Task: estimate the RPA@PBEsol result for the cobalt gallium germanide Co$_{2}$GaGe (space group Fm$\bar{3}$m) (remark: doubtful: it includes the strain energy of another functional's geometry).
Answer: heat of formation -0.08 eV per atom

Task: estimate the DFT (PBEsol) result for LaCo$_{2}$BC (space group I4mm).
Answer: heat of formation -0.40 eV per atom

Q: What does MACE-MPA-0 (machine-learned potential) give for La2TaNbO8 (space group Cm) (1 + 1 superlattice)?
A: The heat of formation is -3.33 eV per atom.

Q: What does DFT (r2SCAN) give for intermetallic MoFeIr$_{2}$ (space group P4/mmm)?
A: The heat of formation is -0.05 eV per atom.

Task: estimate the DFT (PBEsol) result for intermetallic TaNbAl$_{6}$ (space group P4/nmm) (2 + 2 superlattice).
Answer: heat of formation -0.38 eV per atom

Q: What does hybrid DFT (HSE06) give for LN-type zinc metastannate?
A: The heat of formation is -1.62 eV per atom.

Task: estimate the WC result for In3Ga3As2Sb4 (space group C222) (1 + 1 superlattice) (remark: doubtful: it includes the strain energy of another functional's geometry).
Answer: heat of formation 0.01 eV per atom

Q: What does PET-MAD-S 1.6 (machine-learned potential) give for the cadmium lead arsenide CdPbAs$_{2}$ (space group I$\bar{4}$2d)?
A: The heat of formation is -0.06 eV per atom.

Q: What does RPA@r2SCAN give for the cadmium carbide Cd$_{2}$C$_{3}$ (space group C2/m)?
A: The heat of formation is 0.83 eV per atom.

Q: What does RPA@r2SCAN give for CaAu2Sn2 (space group C2/m)?
A: The heat of formation is -0.45 eV per atom.

Task: estimate the PET-OMat-S (machine-learned potential) result for BaCoRhAsP (space group C222) (1 + 1 superlattice).
Answer: heat of formation -0.78 eV per atom

Task: estimate the r2SCAN+SOC result for the titanium telluride Ti$_{3}$Te (space group Cmcm).
Answer: heat of formation -0.36 eV per atom